DFT results

PBE0-D3(BJ)//ωB97X-D3(BJ) gives the gas-phase dissociative ionization e⁻ + Rh(acac)(chd) → Rh(chd) + acac⁺ (rearranged) + 2 e⁻ (acac: acetylacetonato, chd: 1,3-cyclohexadiene) (remark: not checked against measurements) a reaction threshold energy from thermochemistry at 0 K of 12.83 eV.
PBEsol on r2SCAN geometries predicts that migration of the nickel interstitial in TiB2 (titanium diboride) (P6/mmm, No. 191) (remark: not checked against measurements; may not be converged with the cell's size) has a highest saddle-point energy along the Ni diffusion path relative to bulk Ni of 7.31 eV.
TASK on r2SCAN geometries predicts that InGaZnO4 (R3m) containing 3.1×10²¹ cm⁻³ of Sb_Zn defects (25% of Zn sites) (Ga and Zn ordered into separate layers, periodic C_1h impurity centers in the neutral charge state, lattice vectors from r2SCAN before doping, SOC off) (remark: not checked against measurements; its carriers are neither clearly free nor bound; the conduction band edge is ill-defined) has a doping-induced shift of the lowest level of the split conduction band edge of -2.049 eV, an unfolded spectral weight of the lowest component of the split conduction band minimum of 39 %, a ΔE_C on doping, 2nd-lowest sublevel of the split edge of 0.654 eV and an unfolded spectral weight of the second-lowest component of the split conduction band minimum of 57 %.
r2SCAN+rVV10 gives the reaction O-H* + SiMe3(OEt) → O-SiMe3* + EtOH (first ligand exchange) on hydroxylated α-Al2O3(0001), with 15.3 bridging OH per nm² (1.37 nm² cell) (remark: not checked against measurements) an adsorption energy before reaction (negative if bound) of -0.82 eV, an E(separated products) − E(separated reactants) of 1.58 eV, an overall reaction energy at the best site found, separated reactants to separated products of -0.04 eV, an energy of reaction from isolated reactants to adsorbed products, before any product desorbs of 0.80 eV and an energy cost of desorbing the gaseous product from the surface of 0.79 eV.